Calculated properties

According to DFT (r2SCAN), TiCoNiAl (#216) has a site magnetic moment (max.) of 1.38 Bohr magnetons, a magnetization of 0.46 T, an absolute value of the spin polarization at E$_{F}$ of 96 % and a ferromagnetic stabilization energy relative to the lowest competing magnetic order of 32.3 meV per magnetic atom.